Formula  Symmetry  System  measured  Theory  Result
AlGaP2  Pmn21  -  -  PBEsol on HSE06 bands with spin–orbit coupling  direction-averaged μ_e at 300 K 362.3 cm² V⁻¹ s⁻¹; μ_p at 300 K (isotropic average) 160.2 cm² V⁻¹ s⁻¹
zinc telluride  P6₄22, hexagonal  -  ZnTe (F-43m): hole mobility 100 cm²/(V s) (298 K); ZnTe (phase not stated): electron mobility 340 cm²/(V s) (single crystal, n-type, strongly illuminated); ZnTe (zincblende, F-43m): electron mobility 330 cm²/(V s)  PBEsol on HSE06 bands with spin–orbit coupling  direction-averaged μ_e at 300 K 1815 cm² V⁻¹ s⁻¹; μ_e,ab (300 K) 1634 cm² V⁻¹ s⁻¹; c-axis electron mobility at 300 K 2175 cm² V⁻¹ s⁻¹; electron mobility μ_e in the loading direction at T = 300 K 1634 cm² V⁻¹ s⁻¹; average electron mobility perpendicular to the stress at 300 K 1905 cm² V⁻¹ s⁻¹; μ_p at 300 K (isotropic average) 164.1 cm² V⁻¹ s⁻¹
wurtzite magnesium telluride  -  -  -  PBEsol on HSE06 bands with spin–orbit coupling  direction-averaged μ_e at 300 K 422.5 cm² V⁻¹ s⁻¹; μ_e,ab (300 K) 420.9 cm² V⁻¹ s⁻¹; c-axis electron mobility at 300 K 425.6 cm² V⁻¹ s⁻¹; 300 K electron mobility averaged within the strain plane 420.9 cm² V⁻¹ s⁻¹; electron drift mobility at 300 K, perpendicular to the strain plane 425.6 cm² V⁻¹ s⁻¹; μ_p at 300 K (isotropic average) 28.02 cm² V⁻¹ s⁻¹
GaAl2N3  P-3m1  at 4 GPa  -  PBEsol on HSE06 bands with spin–orbit coupling  direction-averaged μ_e at 300 K 543.5 cm² V⁻¹ s⁻¹; μ_e,ab (300 K) 527.8 cm² V⁻¹ s⁻¹; c-axis electron mobility at 300 K 575.0 cm² V⁻¹ s⁻¹; μ_p at 300 K (isotropic average) 34.04 cm² V⁻¹ s⁻¹; hole drift mobility μ_p (⊥ c, T = 300 K) 35.25 cm² V⁻¹ s⁻¹; hole mobility along the c axis at 300 K 31.61 cm² V⁻¹ s⁻¹
SrCaSSe  R3m, rhombohedral  -  -  PBEsol on HSE06 bands with spin–orbit coupling  direction-averaged μ_e at 300 K 58.34 cm² V⁻¹ s⁻¹; μ_e,ab (300 K) 58.38 cm² V⁻¹ s⁻¹; c-axis electron mobility at 300 K 58.27 cm² V⁻¹ s⁻¹
1T-HfSe2  P-3m1  -2.4% uniaxial strain along [11-20]  HfSe2 (P-3m1): electron mobility 1.589 cm²/(V s) (single crystal, Hall mobility, n-type, iodine-transported crystal, Hall effect)  PBEsol on HSE06 bands with spin–orbit coupling  direction-averaged μ_e at 300 K 50.59 cm² V⁻¹ s⁻¹; electron mobility μ_e in the loading direction at T = 300 K 91.93 cm² V⁻¹ s⁻¹; average electron mobility perpendicular to the stress at 300 K 29.91 cm² V⁻¹ s⁻¹; μ_p at 300 K (isotropic average) 114.5 cm² V⁻¹ s⁻¹; hole mobility along the stress direction at 300 K 186.3 cm² V⁻¹ s⁻¹; average hole mobility perpendicular to the stress at 300 K 78.58 cm² V⁻¹ s⁻¹
NbPtGa  F-43m, cubic  -  -  PBEsol on HSE06 bands with spin–orbit coupling  direction-averaged μ_e at 300 K 1402 cm² V⁻¹ s⁻¹; μ_p at 300 K (isotropic average) 967.6 cm² V⁻¹ s⁻¹
MgZnSe2  P3m1  -1% uniaxial strain along [0001]  -  PBEsol on HSE06 bands with spin–orbit coupling  direction-averaged μ_e at 300 K 424.4 cm² V⁻¹ s⁻¹; electron mobility μ_e in the loading direction at T = 300 K 379.0 cm² V⁻¹ s⁻¹; average electron mobility perpendicular to the stress at 300 K 447.1 cm² V⁻¹ s⁻¹; μ_p at 300 K (isotropic average) 28.46 cm² V⁻¹ s⁻¹; hole mobility along the stress direction at 300 K 27.06 cm² V⁻¹ s⁻¹; average hole mobility perpendicular to the stress at 300 K 29.15 cm² V⁻¹ s⁻¹
BaPdH2  R-3m  -  -  PBEsol on HSE06 bands with spin–orbit coupling  direction-averaged μ_e at 300 K 59.05 cm² V⁻¹ s⁻¹; μ_e,ab (300 K) 74.80 cm² V⁻¹ s⁻¹; c-axis electron mobility at 300 K 27.53 cm² V⁻¹ s⁻¹
RbIrSe2  R3m  -  -  PBEsol on HSE06 bands with spin–orbit coupling  direction-averaged μ_e at 300 K 177.0 cm² V⁻¹ s⁻¹; μ_e,ab (300 K) 221.6 cm² V⁻¹ s⁻¹; c-axis electron mobility at 300 K 87.82 cm² V⁻¹ s⁻¹; μ_p at 300 K (isotropic average) 20.41 cm² V⁻¹ s⁻¹; hole drift mobility μ_p (⊥ c, T = 300 K) 26.18 cm² V⁻¹ s⁻¹; hole mobility along the c axis at 300 K 8.879 cm² V⁻¹ s⁻¹
InAl₃N₄  P3m1, trigonal  +0.8% biaxial strain parallel to (0001)  -  PBEsol on HSE06 bands with spin–orbit coupling  direction-averaged μ_e at 300 K 512.0 cm² V⁻¹ s⁻¹; 300 K electron mobility averaged within the strain plane 539.9 cm² V⁻¹ s⁻¹; electron drift mobility at 300 K, perpendicular to the strain plane 456.1 cm² V⁻¹ s⁻¹; μ_p at 300 K (isotropic average) 24.27 cm² V⁻¹ s⁻¹; average hole mobility in the strained plane at 300 K 36.40 cm² V⁻¹ s⁻¹; hole mobility μ_h normal to the plane of strain at 300 K 0.020 cm² V⁻¹ s⁻¹
InGaN₂  I-42d, tetragonal  -1% biaxial strain parallel to (001)  -  PBEsol on HSE06 bands with spin–orbit coupling  direction-averaged μ_e at 300 K 2078 cm² V⁻¹ s⁻¹; 300 K electron mobility averaged within the strain plane 2133 cm² V⁻¹ s⁻¹; electron drift mobility at 300 K, perpendicular to the strain plane 1967 cm² V⁻¹ s⁻¹; μ_p at 300 K (isotropic average) 67.30 cm² V⁻¹ s⁻¹; average hole mobility in the strained plane at 300 K 67.11 cm² V⁻¹ s⁻¹; hole mobility μ_h normal to the plane of strain at 300 K 67.67 cm² V⁻¹ s⁻¹